Simulation summary

A neutral Zr vacancy (site 1 of 3) in Hf2Zr4CN5 (Pmmm) (48-atom cell) was studied in r2SCAN+SOC, where its average DOS within approximately ±0.4 eV of the Fermi level equals 0.272 states/eV per atom.

Ir_Hg in stannite-type Cu2HgSiTe4 (1 in 5) was studied in optB88-vdW, where its computed E_LUMO − E_HOMO equals 0.000 eV.

Rh3Sn (P63/mmc, no. 194) was studied in r2SCAN+SOC, where its cell volume per atom equals 15 Å^3/atom.

Mn2IrAl (F-43m, no. 216) was studied in MACE-MPA-0 (machine-learned potential), where its Voigt–Reuss–Hill shear modulus equals 65.26 GPa, its Young's modulus (Voigt–Reuss–Hill average) equals 171.1 GPa, its elastic modulus C11 equals 187.7 GPa, its elastic modulus C12 equals 132.1 GPa, its elastic modulus C44 equals 114.1 GPa and its Hill-averaged Poisson ratio equals 0.311.

Within r²SCAN, Bi_Sr⁰ (next to 6 Te) in Sr4BiTe3 (Pm-3m, no. 221) (32-atom cell, from the pure elements) is found to have a formation energy E_f of 3.6 eV.

Within mBEEF, Pb_In (site 1 of 3) in In3Ga3P2Sb4 (Cm, no. 8) (1 in 9) is found to have an average DOS within approximately ±0.4 eV of the Fermi level of 0.127 states/eV per atom.

Within r²SCAN, the (11-20) surface of RbMgCrBr6 (P312) (10.0 Å film) is found to have a largest atomic spin magnetic moment of 2.962 Bohr magnetons.

A neutral S-on-Pt antisite (site 1 of 5) in Pt5SSe8Te (P3m1) (45-atom cell, from the pure elements) was studied in r2SCAN+D3(BJ), where its formation energy E_f equals 2.2 eV.

Within r2SCAN+rVV10, Pd3Te2 (R32, no. 155) is found to have a ΔEf of -0.4 eV atom⁻¹.

A neutral Ce-on-Co antisite (10-fold site) in Ce2Fe12Co5 (R-3m) (38-atom cell) was studied in PBEsol (remark: doubtful), where its mean radial shift ⟨Δr⟩ of the defect's first neighbours (negative if inward) equals 0.103 angstrom and its maximum displacement of a host atom from its unrelaxed position equals 0.180 angstrom.

Within r²SCAN, CuAl8 (I4/mmm, no. 139) is found to have a computed energy gap of 0.0 eV.

Within AM05, v_Ba⁰ in BaSn2F5I (Pmma, no. 51) (36-atom cell, from the pure elements) (remark: doubtful: it includes the strain energy of another functional's geometry) is found to have a formation energy E_f of 9.6 eV.